Crystal, Symmetry, Method, Result
S1 Se5 Zr4, "C2/m, no. 12", DFT (r2SCAN), interband ε2 (0.5 eV) 6.9; interband ε2 (0.75 eV) 0.99; interband ε2 (1 eV) 1.4; interband ε2 (1.25 eV) 12; interband ε2 (1.5 eV) 21; interband ε2 (2 eV) 18
Br2 Cs1 Rb1, "P4/mmm, no. 123", r2SCAN+rVV10, hole mass (in the ab plane) 1.6 m_e; hole mass (along c) 1.9 m_e
dizirconium silicide (Zr2Si), "I4/mmm, no. 139", DFT (r2SCAN), field gradient Vzz (Si) -0.91 ×10²¹ V/m²; field gradient's asymmetry (Si) 0.00
Sb3Te, R-3m, r2SCAN+rVV10, states at the Fermi level per eV per atom of its element (Sb 5s) 0.051; states at the Fermi level per eV per atom of its element (Sb 5p) 0.58; states at the Fermi level per eV per atom of its element (Te 5s) 0.070; states at the Fermi level per eV per atom of its element (Te 5p) 0.29
Ba2 Hg3 O14 Pd7, "C2/m, no. 12", DFT (r2SCAN), absorption of a small sphere in water (400 to 700 nm) 9.8 μm²/μm³; absorption of a small sphere in water (700 to 1350 nm) 2.6 μm²/μm³
Cl6 Cs1 Fe2 Li1, "P1, no. 1", r2SCAN+U+rVV10, mean Bader basin volume (Cs) 37.8 Å³; mean Bader basin volume (Li) 3.7 Å³; mean Bader basin volume (Fe) 13.6 Å³; mean Bader basin volume (Cl) 33.8 Å³
Fe2Co, P4/mmm, DFT (r2SCAN), states at the Fermi level 0.38 per eV per atom
Ag3 F7 Ni2, "I4/mmm, no. 139", r2SCAN+U, volume 12.9 Å³ per atom
Ca2 S1 Te1, "R-3m, no. 166", hybrid DFT (HSE06), calculated band gap 2.14 eV
Br2 Np1 O2, "I4/mmm, no. 139", r2SCAN+rVV10, bulk modulus 41 GPa
Ca6Al7O16F, I-42d, DFT (r2SCAN), mean Bader charge (Ca) 1.62 e; mean Bader charge (Al) 2.56 e; mean Bader charge (O) -1.67 e; mean Bader charge (F) -0.86 e
Ga1 Mg1 Ni1 Pt1, "I-4m2, no. 119", DFT (r2SCAN), mean Bader charge (Mg) 1.62 e; mean Bader charge (Ni) -0.32 e; mean Bader charge (Pt) -1.61 e; mean Bader charge (Ga) 0.32 e
Co2 Sc3 Si4, "C2/m, no. 12", DFT (r2SCAN), mean Bader charge (Sc) 1.54 e; mean Bader charge (Co) -0.85 e; mean Bader charge (Si) -0.73 e
YVNi2Sn2, Pmn21, DFT (r2SCAN), formation energy -0.42 eV per atom
Cl9 Cs3 Na1 Ti2, "C2/m, no. 12", r2SCAN+U+rVV10, quadrupole coupling size (Ti) 30.1 MHz; highest NQR line (Ti) 5.88 MHz
HgZnTe2, Pmn21, r2SCAN+rVV10, electron mass (along a) 0.055 m_e; electron mass (along c) 0.068 m_e; electron mass (along b) 0.069 m_e
Pt3 Rh1 Te8, "R-3m, no. 166", r2SCAN+rVV10, states at the Fermi level per eV per atom of its element (Pt 5d) 0.085; states at the Fermi level per eV per atom of its element (Rh 4d) 0.15; states at the Fermi level per eV per atom of its element (Te 5s) 0.004; states at the Fermi level per eV per atom of its element (Te 5p) 0.35
Pd5 Se12 Te1, "C2/m, no. 12", r2SCAN+rVV10, mean Bader basin volume (Pd) 15.6 Å³; mean Bader basin volume (Te) 21.0 Å³; mean Bader basin volume (Se) 24.3 Å³
K2HI2O6Cl, Pca21, DFT (r2SCAN), bulk over shear modulus 1.69; longitudinal sound speed 3.56 km/s; transverse sound speed 2.05 km/s; mean sound speed 2.28 km/s; Debye temperature 260 K; minimum lattice thermal conductivity 0.63 W/(m K)
O9 Rb1 S2 V1, "P2_12_12_1, no. 19", DFT (r2SCAN), mean electron effective mass 2.70 electron masses
Sc2 Zn8 Zr1, "Immm, no. 71", DFT (r2SCAN), states at the Fermi level per eV per atom of its element (Sc 3d) 0.85; states at the Fermi level per eV per atom of its element (Zr 4d) 1.92; states at the Fermi level per eV per atom of its element (Zn 3d) 0.014
Ge7 Re3, "Cmcm, no. 63", DFT (r2SCAN), unscreened plasma energy of free electrons 1.37 eV; least unscreened plasma energy over polarisations 1.00 eV; lowest plasmon 20.45 eV; interband onset 0.39 eV; sunlight absorbed by an opaque piece 53 %; daylight through a 10 nm film 22 %
BaZr4(PO4)6, R-3, r2SCAN shifted to the HSE06 gap, refractive index at 589 nm (across c) 1.68; refractive index at 589 nm (along c) 1.70
Ba1 P1 Rh1, "P2_13, no. 198", DFT (r2SCAN), shear modulus 30.7 GPa; Young's modulus 82.6 GPa; Poisson ratio 0.34; density 6.56 g/cm³; hydrostatic bulk modulus 88.2 GPa; universal anisotropy index 0.31